| crystal | system | functional | remark | result |
|---|---|---|---|---|
| the reaction SiH2Cl2* → SiHCl2* + H* on Si-terminated Mo3Si(110) precovered with 14.8 F per nm² | 1.35 nm² cell | optB88-vdW//rev-vdW-DF2 | the same calculation in rev-vdW-DF2 missed its lab check on clean surfaces' barriers; the surface itself rearranges; the layer rearranges into a higher form than its reference, and a lower one may exist; the layer rearranges into a lower form than its reference; the layer has a lower arrangement that the search missed; counts from the reactant's rearranged layer; may include a further rebuilding of the surface | reverse barrier height, E_b,rev, from products at infinite separation on the surface 1.64 eV |
| cleavage of adsorbed SiHCl₃ to adsorbed SiHCl₂ plus adsorbed Cl on Ru/Si-terminated CsCl-type RuSi(110) precovered to 16.5 Ru per nm² | lateral cell area: 0.97 nm² | RPBE//rev-vdW-DF2 | the surface itself rearranges; the program warned about an electronic state; an adsorbed state may be short-lived; the saddle is mainly another motion than the bond's breaking; further bonds break past the saddle | reverse barrier height, E_b,rev, from products at infinite separation on the surface 2.41 eV |
| step H₂* + F* → HF* + H* on Al/Rh-terminated RhAl(110) at a pre-existing F coverage of 9.9 per nm² | lateral cell area: 1.01 nm² | r2SCAN+rVV10//rev-vdW-DF2 | the same calculation in rev-vdW-DF2 missed its lab check on clean surfaces' barriers; the surface itself rearranges; the layer rearranges into a lower form than its reference; the layer has a lower arrangement that the search missed; the barrier may be too high, as the path starts above the reactants' lowest state; the search may have missed a lower arrangement of the layer; may include a further rebuilding of the surface; only an estimate, as no saddle converged | reverse barrier height, E_b,rev, from products at infinite separation on the surface 0.99 eV |
| reaction CO* → C* + O* on Si-terminated tetragonal WSi2(112) precovered with 14.5 Si per nm² | lateral cell area: 1.24 nm² | RPBE//rev-vdW-DF2 | the surface itself rearranges; the layer rearranges into a lower form than its reference; an adsorbed state may be short-lived; the search may have missed a lower arrangement of the layer | reverse barrier height, E_b,rev, from products at infinite separation on the surface 2.45 eV |
| dissociation of adsorbed HCHO into adsorbed HCO and H on Cl-precovered Ir(111) (7.8 Cl atoms per nm²) | lateral cell area: 1.03 nm² | optB88-vdW//rev-vdW-DF2 | the same calculation in rev-vdW-DF2 missed its lab check on clean surfaces' barriers; the layer rearranges into a higher form than its reference, and a lower one may exist; the search may have missed a lower arrangement of the layer | reverse barrier height, E_b,rev, from products at infinite separation on the surface 0.68 eV |
| SiH₂Cl₂* dissociating to SiH₂Cl* + Cl* on Co/Si-terminated CoSi(100) at 3.2 Me-amd/nm² | 1.56 nm² cell, Me-amd: N,N'-dimethylacetamidinate | RPBE//rev-vdW-DF2 | the layer rearranges into a lower form than its reference; the layer has a lower arrangement that the search missed | reverse barrier height, E_b,rev, from products at infinite separation on the surface 1.50 eV |
| dissociation of adsorbed SiH₄ into adsorbed SiH₃ and H on O-precovered Ru(10-15) (8.9 O atoms per nm²) | lateral cell area: 1.35 nm² | r2SCAN+rVV10//rev-vdW-DF2 | the same calculation in rev-vdW-DF2 missed its lab check on clean surfaces' barriers; the layer rearranges into a higher form than its reference, and a lower one may exist; the search may have missed a lower arrangement of the layer; the saddle is mainly another motion than the bond's breaking | reverse barrier height, E_b,rev, from products at infinite separation on the surface 1.20 eV; transition-state energy referenced to the vapour-phase reactant -1.28 eV |
| reaction Si3H8* → SiH3SiH2* + SiH3* on Ni-terminated δ-Ni2Si(100) (axes b < a < c) precovered with 2.9 PF3 per nm² | lateral cell area: 1.05 nm² | optB88-vdW//rev-vdW-DF2 | the same calculation in rev-vdW-DF2 missed its lab check on clean surfaces' barriers; the layer rearranges into a higher form than its reference, and a lower one may exist; the barrier may be too low, as DFT didn't follow the whole path | reverse barrier height, E_b,rev, from products at infinite separation on the surface 1.31 eV; transition-state energy referenced to the vapour-phase reactant -2.60 eV |